amorphous InGaZnO4 of low density (5.53 g/cm³), O atom (neighbours Ga at 1.83 Å (which has 4 O), Ga at 1.92 Å (4 O), In at 2.06 Å (5 O); 1.38 Å from the defect) at an O vacancy (charge +2; the missing O was bonded to 1 In, 2 Ga and 1 Zn; nearest metals Ga at 2.1 Å, Ga at 2.2 Å, In at 2.5 Å, Zn at 2.8 Å and Ga at 3.7 Å), 1 eV broadening, energy scale calibrated to ZnO's measured peak
functional: LAK with a full core hole on r²SCAN geometries
remark: such values missed their lab check; a learned potential made the glass
O K-edge XANES peak energy (peak 5 of 5): 546.8 eV